First-principles data

## bare copper(111), reaction [C2H5O]* + Hf(MeCp)2Me(OMe) → Me* + [C2H5O]Hf(MeCp)2(OMe) (Hf(MeCp)2Me(OMe) = methoxo(methyl)bis(methylcyclopentadienyl)hafnium) at a full inhibitor layer of ethanol (bound by EtOH → C2H5O* + ½ H2; 4.7 per nm²), A = 1.48 nm², P = 10 Pa
transition-state theory on optB88-vdW//r2SCAN+rVV10 results
remark: not checked against measurements; an unconfirmed saddle; the separated products may be too high; with estimated vibrations
lg(r_net / s⁻¹) per site, competing pathways excluded, T = 150 °C: -8.2
lg(r_net / s⁻¹) per site, competing pathways excluded, T = 250 °C: -7.1
lg(r_net / s⁻¹) per site, competing pathways excluded, T = 350 °C: -6.3

## amorphous Al2O3 with 7.2 OH per nm², reaction O-[C4H12NSi]* + WCl5 → O-WCl4* + [C4H12NSi]Cl at a full inhibitor layer of bis(dimethylamino)dimethylsilane (bound by SiMe2(NMe2)2 + H* → SiC4H12N* + C2H7N; 1.8 per nm²), less one molecule per cell,, 1.11 nm² cell, gas at 10 Pa
transition-state theory on optB88-vdW//r2SCAN+rVV10 results
remark: not checked against measurements; an unconfirmed saddle; one patch of a glass that a learned potential made; other bonds change too; the slab has a lower form; with estimated vibrations
lg(r_net / s⁻¹) per site, competing pathways excluded, T = 250 °C: 4.0
lg(r_net / s⁻¹) per site, competing pathways excluded, T = 400 °C: 4.0
lg(r_net / s⁻¹) per site, competing pathways excluded, T = 550 °C: 3.9

## a-SiO2 with a surface OH coverage of 4.1 per nm², reaction MoOF4 → MoOF3* + F* at a full inhibitor layer of bis(dimethylamino)dimethylsilane (bound by SiMe2(NMe2)2 + H* → SiC4H12N* + C2H7N; 2.1 per nm²), less one molecule per cell,, A = 1.45 nm², P = 10 Pa
transition-state theory on HSE06-D3(BJ)//r2SCAN+rVV10 results
remark: not checked against measurements; one patch of a glass that a learned potential made; the product can fall back, so it assumes a further step that takes 1 s; the reference layer relaxed to a lower form; the slab has a lower form; with estimated vibrations
lg(r_net / s⁻¹) per site, competing pathways excluded, T = 250 °C: -10.7
lg(r_net / s⁻¹) per site, competing pathways excluded, T = 400 °C: -8.5
lg(r_net / s⁻¹) per site, competing pathways excluded, T = 550 °C: -8.2

## a-Si3N4 slab terminated by NH2 (4.3 nm⁻²) and NH (4.3 nm⁻²), reaction N-H* + MoCl5 → N-MoCl4* + HCl at a full inhibitor layer of hexafluoroacetylacetone (enol) (bound by Hhfac + NH2* → C5HO2F6* + NH3; 1.7 per nm²), less one molecule per cell,, A = 1.16 nm², P = 10 Pa
transition-state theory on r2SCAN+rVV10 results
remark: not checked against measurements; its edge-sharing tetrahedra may be unusually reactive; one patch of a glass that a learned potential made; the slab has a lower form; with estimated vibrations
lg(r_net / s⁻¹) per site, competing pathways excluded, T = 250 °C: 0.3
lg(r_net / s⁻¹) per site, competing pathways excluded, T = 400 °C: 0.0
lg(r_net / s⁻¹) per site, competing pathways excluded, T = 550 °C: -0.1

## bare ruthenium(0001), reaction [C3H7O]* + Ru(EtCp)2 → EtCp* + [C3H7O]Ru(EtCp) (Ru(EtCp)2 = bis(ethylcyclopentadienyl)ruthenium) at a full inhibitor layer of isopropanol (bound by iPrOH → C3H7O* + ½ H2; 3.8 per nm²), A = 1.57 nm², P = 10 Pa
transition-state theory on r2SCAN+rVV10 results
remark: not checked against measurements; from a constrained structure, not a true saddle; the products lie above the transition state; the separated products may be too high; the top may be a constrained point on the way into the layer; with estimated vibrations
lg(r_net / s⁻¹) per site, competing pathways excluded, T = 150 °C: -18.6
lg(r_net / s⁻¹) per site, competing pathways excluded, T = 250 °C: -14.4
lg(r_net / s⁻¹) per site, competing pathways excluded, T = 350 °C: -11.9

## pristine (100) surface of TiN, reaction Ru(EtCp)2 → C14H17Ru* + H* (by C-H scission, on the surface's metal atoms; Ru(EtCp)2 = bis(ethylcyclopentadienyl)ruthenium) at a full inhibitor layer of N,N-dimethylaniline (bound by PhNMe2 → C8H10N* + ½ H2; 2.2 per nm²), less one molecule per cell,, A = 1.78 nm², P = 10 Pa
transition-state theory on r2SCAN+rVV10 results
remark: not checked against measurements; a higher saddle may lie on the way; an unconfirmed saddle; assumes that the H is carried off; its electronic state is in doubt; with estimated vibrations
lg(r_net / s⁻¹) per site, competing pathways excluded, T = 150 °C: -14.9
lg(r_net / s⁻¹) per site, competing pathways excluded, T = 250 °C: -11.5
lg(r_net / s⁻¹) per site, competing pathways excluded, T = 350 °C: -9.8

## bare molybdenum(110), reaction MoOCl4 → MoOCl3* + Cl* at a full inhibitor layer of butanal (bound by butanal → C4H7O* + ½ H2; 5.9 per nm²), less one molecule per cell,, A = 1.54 nm², P = 10 Pa
transition-state theory on rev-vdW-DF2//r2SCAN+rVV10 results
remark: not checked against measurements; a product has no bond to the surface, and might desorb; from a constrained structure, not a true saddle; the adsorbed precursor is ionized, so this holds only at about one per cell; the product can fall back, so it assumes a further step that takes 1 s; the rate leaves out the wait in a deeper state, so may be far too fast; the top may be a constrained point on the way into the layer; with estimated vibrations
lg(r_net / s⁻¹) per site, competing pathways excluded, T = 250 °C: -1.7
lg(r_net / s⁻¹) per site, competing pathways excluded, T = 400 °C: -3.4
lg(r_net / s⁻¹) per site, competing pathways excluded, T = 550 °C: -5.2

## amorphous HfO2 with 6.7 F per nm², reaction F* + SiMe3(NMe2) → NMe2* + SiMe3F (SiMe3(NMe2) = (dimethylamino)trimethylsilane), 1.19 nm² cell, gas at 10 Pa
transition-state theory on rev-vdW-DF2//r2SCAN+rVV10 results
remark: this method missed its lab check on sticking probabilities; one patch of a glass that a learned potential made; the slab has a lower form
lg(r_net / s⁻¹) per site, competing pathways excluded, T = 150 °C: -6.3
lg(r_net / s⁻¹) per site, competing pathways excluded, T = 250 °C: -5.6
lg(r_net / s⁻¹) per site, competing pathways excluded, T = 350 °C: -5.1
lg(r_net / s⁻¹) per site, competing pathways excluded, T = 450 °C: -4.7

## bare W(110), reaction MoOF4 → MoF4* + O* at a full inhibitor layer of aniline (bound by aniline → C6H6N* + ½ H2; 2.0 per nm²), less one molecule per cell,, 1.48 nm² cell, gas at 10 Pa
transition-state theory on optB88-vdW//r2SCAN+rVV10 results
remark: not checked against measurements; with estimated vibrations
lg(r_net / s⁻¹) per site, competing pathways excluded, T = 250 °C: 4.2
lg(r_net / s⁻¹) per site, competing pathways excluded, T = 400 °C: 4.1
lg(r_net / s⁻¹) per site, competing pathways excluded, T = 550 °C: 3.9

## a-TiO2 with a surface OH coverage of 4.1 per nm², reaction O-H* + Hf(NMe2)4 → O-Hf(NMe2)3* + HNMe2 (Hf(NMe2)4 = tetrakis(dimethylamido)hafnium) at a full inhibitor layer of acetylacetone (enol) (bound by Hacac + OH* → C5H7O2* + H2O; 2.0 per nm²), less one molecule per cell,, A = 1.46 nm², P = 10 Pa
transition-state theory on r2SCAN+rVV10 results
remark: not checked against measurements; one patch of a glass that a learned potential made; with estimated vibrations
lg(r_net / s⁻¹) per site, competing pathways excluded, T = 150 °C: 4.1
lg(r_net / s⁻¹) per site, competing pathways excluded, T = 250 °C: 4.0
lg(r_net / s⁻¹) per site, competing pathways excluded, T = 350 °C: 2.7

## bare WC(0001), ending in W, reaction H2 → H* + H*, A = 0.88 nm², P = 10 Pa
transition-state theory on optB88-vdW//r2SCAN+rVV10 results
remark: r2SCAN+rVV10 missed its lab check on barriers; assumes that the H is carried off
lg(r_net / s⁻¹) per site, competing pathways excluded, T = 150 °C: 5.1
lg(r_net / s⁻¹) per site, competing pathways excluded, T = 250 °C: 4.9
lg(r_net / s⁻¹) per site, competing pathways excluded, T = 350 °C: 4.6
lg(r_net / s⁻¹) per site, competing pathways excluded, T = 450 °C: 4.5

## amorphous MoO3 with 4.1 OH per nm² (a model of molybdenum's native oxide), reaction butanal → C4H7O* + H* (by C-H scission), 1.46 nm² cell, gas at 10 Pa
transition-state theory on r2SCAN+rVV10 results
remark: this method missed its lab check on sticking probabilities; from a constrained structure, not a true saddle; its electronic state is in doubt; one patch of a glass that a learned potential made; other bonds change too; the product can fall back, so it assumes a further step that takes 1 s; with estimated vibrations
lg(r_net / s⁻¹) per site, competing pathways excluded, T = 150 °C: -16.3
lg(r_net / s⁻¹) per site, competing pathways excluded, T = 250 °C: -13.4
lg(r_net / s⁻¹) per site, competing pathways excluded, T = 350 °C: -11.5
lg(r_net / s⁻¹) per site, competing pathways excluded, T = 450 °C: -10.7